First-principles data

| Formula | Symmetry | Case | Theory | Calculated bandgap energy [eV] |
|---|---|---|---|---|
| ZrRhSb | F-43m | - | PBEsol | 1.23 |
| VGa3 (100) surface | I4/mmm | 5.5 Å film | HSE06 | 0.00 |
| wurtsalt ZnZrN2 (11-20) surface | - | 9.8 Å film | SCAN+rVV10 | 2.54 |
| MgLaInSiO6 | I-4 | - | HSE06 | 3.31 |
| RuCoNi2 (11-20) surface | P-6m2 | 7.6 Å film | HSE06 | 0.00 |
| NaICl2 (11-20) surface | P63/mmc | 10.9 Å film | optB86b-vdW | 1.63 |
| MgYCu2 (110) surface | Fm-3m | 9.3 Å film | HSE06 | 0.00 |
| Hf2TiO6 (001) surface | P42/mnm | 9.4 Å film | HLE17 | 2.87 |